Within ωB97X-D3(BJ), the TS of the silylation Rh(CH2CHCH2)3(g) + Si2H6(g) → Rh(CH2CHCH2)2(SiH3)(g) + SiH3CH2CHCH2(g) (singlet path) is found to have a breaking Rh–C bond length of 2.11 Å, an order of the breaking rhodium-carbon bond from Mayer analysis of 1.42, a Si···Si distance (breaking bond) of 3.09 Å, a Mayer bond order for the silicon–silicon bond being cleaved of 0.10, an interatomic distance R(Rh-Si) of the incipient bond of 2.31 Å and a forming-bond Rh-Si Mayer BO of 0.85.
the protolytic elimination of CH3CHCH2 from Rh(CH2CHCH2)3 + CH3OH to form Rh(CH2CHCH2)2(CH3O) in the gas phase was studied in ωB97X-D3(BJ), where its length of the first reactant's rhodium–carbon bond undergoing reaction equals 2.13 Å, its Mayer bond index for the Rh-C bond that reacts in the first reactant equals 1.77, its first reactant's Hirshfeld charge on rhodium equals 0.39 e, its length of the reacting H–O bond in the second reactant equals 0.96 Å and its Mayer bond order (MBO) of the reactive H–O bond in the second reactant equals 0.98.
Within ωB97X-D3(BJ), gaseous Rh(C5Me5) (name: (pentamethylcyclopentadienyl)rhodium) is found to have a distance from central Rh to ligand C of 2.237 Å.
the exit-channel complex of the protolysis Rh(CH2CHCH2)3(g) + HCOOH(g) → Rh(CH2CHCH2)2(HCOO)(g) + CH3CHCH2(g) (singlet) was studied in ωB97X-D3(BJ), where its r_Rh–C (bond cleaved in the reaction) equals 4.12 Å, its Mayer bond order of the Rh–C bond broken in the reaction equals 0.00, its r_H–O (bond cleaved in the reaction) equals 2.50 Å, its Mayer bond order of the H–O bond broken in the reaction equals 0.00, its r(Rh–O) for the bond made in the reaction equals 2.22 Å and its bond order (Mayer) of the Rh–O bond formed on going from reactants to products equals 0.77.
Within ωB97X-D3(BJ), the transition state for the gas-phase protolysis reaction Rh(CH2CHCH2)3 + H2O2 → Rh(CH2CHCH2)2(OOH) + CH3CHCH2 (singlet path) is found to have a breaking Rh–C bond length of 2.27 Å, an order of the breaking rhodium-carbon bond from Mayer analysis of 0.73, a breaking H–O bond length of 1.24 Å, an order of the breaking hydrogen-oxygen bond from Mayer analysis of 0.40, an interatomic distance R(Rh-O) of the incipient bond of 2.14 Å and a forming-bond Rh-O Mayer BO of 0.41.
RhF6 + Al(CH3)3 → Rh(CH3)F5 + Al(CH3)2F (gas-phase ligand exchange) was studied in ωB97X-D3(BJ) (remark: a species has a lower, rearranged form; a species is a high-lying quartet, not what would really form), where its Rh–C internuclear separation for the new bond in the first-listed product equals 2.12 Å, its BO_Mayer(Rh–C) of the new bond in product 1 equals 0.80 and its Hirshfeld charge of Rh in the first product equals 0.90 e.
Within ωB97X-D3(BJ), the transition state for gas-phase ligand exchange between Rh(CH2CHCH2)3 and AlCl3 to give Rh(CH2CHCH2)2Cl and Al(CH2CHCH2)Cl2 (singlet path, step 1 of 2) is found to have a r_Rh–C (bond cleaved in the reaction) of 2.29 Å, a Mayer bond order of the Rh–C bond broken in the reaction of 0.98, a r_Al–Cl (bond cleaved in the reaction) of 2.15 Å, a Mayer bond order of the Al–Cl bond broken in the reaction of 1.00, a r(Rh–Cl) for the bond made in the reaction of 3.57 Å and a bond order (Mayer) of the Rh–Cl bond formed on going from reactants to products of 0.05.
the transition state for gas-phase ligand exchange between Rh(CH2CHCH2)3 and AlI3 to give Rh(CH2CHCH2)2I and Al(CH2CHCH2)I2 (singlet path, step 1 of 2) was studied in ωB97X-D3(BJ), where its r_Rh–C (bond cleaved in the reaction) equals 2.27 Å, its Mayer bond order of the Rh–C bond broken in the reaction equals 1.01, its r_Al–I (bond cleaved in the reaction) equals 2.52 Å, its Mayer bond order of the Al–I bond broken in the reaction equals 1.00, its r(Rh–I) for the bond made in the reaction equals 3.93 Å and its bond order (Mayer) of the Rh–I bond formed on going from reactants to products equals 0.05.